First-principles data

Formula  Symmetry  Case  Method  Remark  Result
step in which adsorbed CH$_3$OH and adsorbed F react to give adsorbed CH$_3$O and adsorbed HF on Mo(321)  -  -  harmonic transition-state theory on rev-vdW-DF2  this method missed its lab check on barriers  log10 of the site-normalized forward rate constant in s⁻¹ at unit coverages, 200 °C 5.8; log10 of the site-normalized forward rate constant in s⁻¹ at unit coverages, 300 °C 7.0; log10 of the site-normalized forward rate constant in s⁻¹ at unit coverages, 400 °C 7.9; log₁₀(k_−1/s⁻¹), reverse step, per site with θ = 1 for each reacting adsorbate, T = 300 °C 9.3
Si-substituted wurtzite AlN (cation-site fraction 18.8%) with compensating cation vacancies (cation-site fraction 6.25%)  -  zero pressure, one Al$_{36}$Si$_9$N$_{48}$ SQS  r²SCAN  the same calculation in r2SCAN+rVV10 missed its lab check  ε$_∞$ perpendicular to c 4.17; electronic contribution-only relative permittivity ε$_∞$,33, 3 ∥ c 4.34
shorted metal-ferroelectric-metal structure of Pca2_1 HfO$_2$(111) with W-terminated WN(0001) as top and bottom electrodes  -  single-domain slab with 6 cation planes, WN in the NiAs structure strained to fit it, atomically abrupt interfaces, polarization measured from the cubic fluorite structure  RPBE on r2SCAN+rVV10 geometries  the same calculation in HSE06 missed its lab check; the electrode is strained by up to 5.0%  electron barrier Φ$_e$ at the interface with negative bound polarization charge 1.52 eV; electron barrier Φ$_e$ at the interface with positive bound polarization charge 2.19 eV; hole SBH at the interface on the tail side of the polarization vector 3.02 eV; hole barrier Φ$_h$ at the interface with positive bound polarization charge 2.35 eV
amorphous InGaZnO4  -  O atom (bonded to 2 In and 1 Zn; 2.48 Å from the defect) at an O vacancy holding two H (charge +2; as one H on metal and a hydroxyl; the missing O was bonded to 2 In and 1 Ga; nearest metals Ga at 1.8 Å, In at 2.1 Å, In at 3.0 Å, Ga at 3.7 Å and Ga at 3.7 Å)  HSE06 on r2SCAN geometries  such values missed their lab check; a learned potential made the glass  ¹⁷O quadrupolar coupling constant C_Q 4.14 MHz
Ru on Mo's site in free-standing monolayer 2H-MoTe2  -  -  HSE06  a hybrid suits the metal reservoir poorly; not checked against measurements  E$_f$(q = 0), μ_Ru = μ(hcp Ru), μ_Mo = μ(bcc Mo) 0.87 eV
bare Ru(0001) slab  -  reaction Ti(NMe2)4 → C8H23N4Ti* + H* (by C-H scission; Ti(NMe2)4 = tetrakis(dimethylamido)titanium) at a full inhibitor layer of bis(dimethylamino)dimethylsilane (bound by SiMe2(NMe2)2 → SiC6H17N2* + ½ H2; 1.9 per nm²), 1.57 nm² surface unit cell, gas-phase pressure of 10 Pa  transition-state theory on rev-vdW-DF2//r2SCAN+rVV10  not checked against measurements; the inhibitors move aside, over an unknown barrier; with estimated vibrations  Arrhenius activation energy referenced to the adsorbed state at 250 °C 1.19 eV; log10(k/s⁻¹) from the adsorbed state at 250 °C -3.4; log k$_b$ (base 10, backward reaction, s⁻¹) at 250 °C 9.2; log10 of the probability of reaction per gas-surface collision at 250 °C -18.1
monoclinic Ga2O3  -  Tc on the Ga site, Ga sublattice position coordinated by 6 O atoms, mean separation 2.00 Å, total spin magnetization 2 μB (charge state +2), 3 μB (charge state +1)  HISS  the host also self-traps holes; such values missed their lab check  vertical emission energy for radiative hole capture at charge state +1 0.06 eV; vertical photoionisation energy for hole release from charge state +2 2.22 eV
α-quartz SiO2(0001) with 9.7 geminal silanols per nm²  -  etch step (*O)2SiF2 + HF(g) + HF(g) → (*O)SiF3 + *OH + HF(g) (HF breaking the Si-O back bond, with a second HF as the proton's relay), 1.44 nm² cell  rev-vdW-DF2//r2SCAN+rVV10  not checked against measurements  combined adsorption energy of the two reactant molecules before reaction (negative = exothermic) -1.12 eV; ΔE (separated reactants → separated products) 0.07 eV; ΔE$_{rxn}$ (separated reactants → separated products, most favourable site found) -0.29 eV; energy of reaction from the isolated reactants to the adsorbed products, without desorption -0.27 eV
MoO$_2$Cl$_2$/monolayer MoS$_2$, freestanding  -  associative (non-dissociative) adsorption at 0.72 nm⁻²  r2SCAN+rVV10  not checked against measurements  adsorption energy E$_{ads}$ (negative = exothermic) -0.41 eV
HNMe2 adsorbed on bare Si(100), with buckled dimers (p(2×2))  -  coverage 0.85 per nm², intact  r2SCAN+rVV10  -  surface preparation energy (distortion to the adsorption geometry) 0.25 eV; deformation energy of the adsorbate 0.06 eV; interaction energy of adsorbate and substrate frozen in their adsorbed geometries -2.33 eV; ΔE$_c$,nl on adsorption (nonlocal dispersion term) -0.27 eV
bare Cu(111) slab  -  reaction C5H4N* + H2O → pyridine + OH* at a full inhibitor layer of pyridine (bound by pyridine → C5H4N* + ½ H2; 4.7 per nm²), 1.48 nm² surface unit cell, gas-phase pressure of 10 Pa  transition-state theory on r2SCAN+rVV10  this method missed its lab check on layers' densities and losses; a higher saddle may lie on the way  Arrhenius activation energy referenced to the adsorbed state at 250 °C 0.90 eV; log10 of the prefactor of the reaction from the adsorbed state in s⁻¹ at 250 °C 11.2; log10(k/s⁻¹) from the adsorbed state at 250 °C 2.5; log k$_b$ (base 10, backward reaction, s⁻¹) at 250 °C 2.2; log10 of the probability of reaction per gas-surface collision at 250 °C -9.9
(Lu, Ta) co-doped monoclinic ZrO$_2$ (P21/c) with 6.25% Lu and 6.25% Ta on the cation sites  -  zero pressure, one Zr$_{28}$Lu$_2$Ta$_2$O$_{64}$ SQS  r2SCAN+rVV10  not checked against measurements  energy above the polar orthorhombic phase (Pca2_1) -31.3 meV per formula unit
single Ir adatom on Ir(111) with 25% of the surface-layer atoms replaced by Ni  -  -  PBEsol  the added element's arrangement is assumed  shortest distance to an Ir atom at the most stable adsorption site 2.42 angstrom; adsorption height at the most stable site, measured from the clean surface's topmost atom 1.76 angstrom; Bader charge at the preferred adsorption site -0.10 e; Hirshfeld spin moment (absolute value) of the adsorbed atom at its global-minimum adsorption site 0.00 μB
reaction Ir(acac)3* → Ir(CH3C(O)CHC(CH2)O)(acac)2* + H* on Si-terminated IrSi(011) (axes b < a < c)  -  acac: acetylacetonate  harmonic transition-state theory on r2SCAN+rVV10//rev-vdW-DF2  the same calculation in rev-vdW-DF2 missed its lab check on barriers; the barrier may be too low, as DFT didn't follow the whole path  base-10 logarithm of the forward reaction rate constant in s⁻¹ at 200 °C 2.1; base-10 logarithm of the forward reaction rate constant in s⁻¹ at 300 °C 3.8; base-10 logarithm of the forward reaction rate constant in s⁻¹ at 400 °C 5.0; log₁₀(k_−1/s⁻¹), reverse step, per site with θ = 1 for each reacting adsorbate, T = 300 °C -11.8; common logarithm of the reaction probability per molecule striking the surface from the gas at 300 °C 0.0
iPrOH adsorbed on bare Rh(111)  -  coverage 1.01 per nm², intact  r2SCAN+rVV10  -  Bader charge on the adsorbate (net, positive for electron loss) 0.06 e; ΔΦ -1.00 eV
interstitial H in amorphous Ga-Zn-O with an Ga/Zn atomic ratio of 1/5  -  Δμ = 0 relative to ½H$_2$, E$_F$ = CBM, sample 5 with 150 atoms  r²SCAN  a learned potential made the glass; the activation energy is too high, to judge by measurements  combined formation (lowest) and long-range migration energy, E$_f$ + E$_b$, in the +1 charge state 0.23 eV
reaction of HCl with NbO(OH)2–ONbO(OH)2 (model compound for Nb2O5) that cleaves the Nb–O linkage in aqueous solution  -  microsolvated by 3 additional H2O, c(preassociated etchant) = 1 mol/L, entering ligand first adds to the metal center  PBE0-D3(BJ)/SMD//B3LYP-D4  this method missed its lab check; the change with temperature is unreliable; the metal has fewer neighbors than in many solids, so may react far more easily than its film; the metal may hold too few waters; ωB97M-V's barriers on metals are below measured ones; forms with a further bridge, which can be much lower, were left out  log10 of the reaction rate per bond in 1/s from the Eyring equation at 80 °C with the preassociated etchant complex at 1 M 6.2
amorphous indium gallium zinc oxide with an atomic ratio of In:Ga:Zn = 3:1:1  -  In atom (bonded to 5 O at 2.05 to 2.31 Å) (the higher in coupling of 2 such), quenched sample no. 2, free of defects  LAK on r2SCAN geometries  such values missed their lab check, which had only other elements; a learned potential made the glass  ¹¹⁵In quadrupolar coupling constant C_Q -160 MHz
the gas-phase reaction SnH3(OSiMe3) → SnH2 + SiMe3(OH)  -  -  ωB97M-V//PBE0-D3(BJ)  not checked against measurements  Δ‡H at 298 K (one step) 210.1 kJ/mol; one-step Gibbs energy of the transition state relative to the reactants at 298 K and 1 bar 212 kJ/mol; one-step Gibbs energy of the transition state relative to the reactants at 500 K and 1 bar 213 kJ/mol; one-step Gibbs energy of the transition state relative to the reactants at 700 K and 1 bar 214 kJ/mol
rock-salt magnesium oxide  -  Bi incorporated on the Mg sublattice (Bi$_{Mg}$)  r²SCAN  -  bismuth Bader net charge at a total defect charge of +3 2.59 e; bismuth Bader net charge at a total defect charge of +2 2.13 e; bismuth Bader net charge at a total defect charge of +1 1.82 e; bismuth Bader net charge at a total defect charge of 0 1.21 e
gamma-TiAl  P4/mmm  -  RPBE  not checked against measurements  G/A (ballistic) across (001) 0.711 ×10¹⁵ S/m²; G/A (ballistic) across (100) 0.837 ×10¹⁵ S/m²; G/A (ballistic) across (110) 0.845 ×10¹⁵ S/m²; G/A (ballistic) across (101) 0.837 ×10¹⁵ S/m²; G/A (ballistic) across (111) 0.845 ×10¹⁵ S/m²; ballistic conductance per area, mean over all planes 0.825 ×10¹⁵ S/m²
hydrogen interstitial near the heterointerface of an amorphous HfO$_2$ film on amorphous InGaZnO$_4$  -  site in a-InGaZnO$_4$ at 5.4 Å from interface no. 2, coordinated by 1 O in the +1 state and by 1 O in the -1 state  r²SCAN  one site in one model; the H stays a proton, with its electrons on the stack's own atoms; its depth differs with its charge; the same calculation in HSE06 missed its lab check  defect effective U parameter centered on charge state 0 -1.80 eV
gaseous GaCl2(NC4H8)  -  name: dichloro(pyrrolidino)gallium  ωB97M-V without VV10//ωB97X-D3(BJ)  not checked against measurements  average static electronic dipole polarizability 16.3 Å³
gas-phase dissociation SnCl3(OtBu)⁺ → SnCl3⁺ + OtBu  -  -  ωB97M-V//ωB97X-D3(BJ)  not checked against measurements; the ion is at best metastable  energy of dissociation at 0 K 2.37 eV
a-MoO$_3$ surface (4.1 OH nm⁻²) representing the native oxide of molybdenum  -  tetrakis(dimethylamido)hafnium adsorbed, 1.46 nm² supercell  transition-state theory on HSE06-D3(BJ)//r2SCAN+rVV10  not checked against measurements; an electron probably moves on adsorption; one patch of a glass that a learned potential made  Arrhenius E$_a$ for molecular desorption at 250 °C 2.03 eV; log10[k$_{des}$,mol (s⁻¹)] at 150 °C -3.8; log10[k$_{des}$,mol (s⁻¹)] at 250 °C 0.8; log10[k$_{des}$,mol (s⁻¹)] at 350 °C 4.0; log10[k$_{des}$,mol (s⁻¹)] at 450 °C 6.2
reaction Ni(CH3CH(CH3)NC(CH3)NC(CH3)CH3)(iPr-amd)* → Ni(iPr-amd)* + CH3CH(CH3)NC(CH3)NC(CH3)CH3* on Al/Ni-terminated NiAl(110)  -  iPr-amd: N,N'-diisopropylacetamidinate  rev-vdW-DF2  this method missed its lab check  forward barrier E$_a$,fwd, referenced to the adsorbed reactant 0.95 eV
bare W(110)  -  methoxo(methyl)bis(methylcyclopentadienyl)hafnium adsorbed, 1.13 nm² cell  RPBE//r2SCAN+rVV10  not checked against measurements; crowded by its periodic images; the adsorbed molecule has a nearly broken bond  molecular adsorption energy, E(surface + molecule) − E(surface) − E(molecule) 0.48 eV
SiO2 on Si(001) under 1.5% biaxial tension  -  O atom (bonded to 2 Si at 1.61 to 1.64 Å with an angle of 165°; 1.6 Å from the defect's centre; 0.3 Å into the amorphous SiO2 from the interface) at a Si dangling bond (backed by two Si and one O) (charge 0; spin moment 1 μB; 0.8 Å into the Si from the interface) in a stack  HSE06  one small model of the interface  q$_{IAO}$(O) in the ground state -0.90 e
surface reaction CH$_2$NH$_2$_ads → CH$_2$_ads + NH$_2$_ads over Ni(111)  -  -  harmonic transition-state theory on r2SCAN+rVV10//rev-vdW-DF2  the same calculation in rev-vdW-DF2 missed its lab check on barriers  base-10 logarithm of the forward reaction rate constant in s⁻¹ at 200 °C 3.5; base-10 logarithm of the forward reaction rate constant in s⁻¹ at 300 °C 5.2; base-10 logarithm of the forward reaction rate constant in s⁻¹ at 400 °C 6.4; log₁₀(k_−1/s⁻¹), reverse step, per site with θ = 1 for each reacting adsorbate, T = 300 °C 1.7
interstitial hydrogen near the Al$_2$O$_3$/Si(001) heterointerface  -  6.4 Å into the amorphous Al2O3 from interface 2, the lower (001) face of Si against Al2O3, bonded to 1 O at charge +1, bonded to 2 Al at charge -1  r²SCAN  one site in one model; the same calculation in HSE06 missed its lab check  E(+1/-1) − E$_V$, with E$_V$ of Si 0.64 eV
surface reaction Al(CH$_3$CH(CH$_2$)CH$_3$)_ads → Al_ads + CH$_3$CH(CH$_2$)CH$_3$_ads on Al/Co-terminated CoAl(110)  -  -  optB88-vdW//rev-vdW-DF2  the same calculation in rev-vdW-DF2 missed its lab check  forward barrier E$_a$,fwd, referenced to the adsorbed reactant 1.41 eV
removal of CO from gaseous Co(SiH$_3$)(CO) to leave Co(SiH$_3$)  -  -  ωB97M-V//ωB97X-D3(BJ)  not checked against measurements  D_0 1.13 eV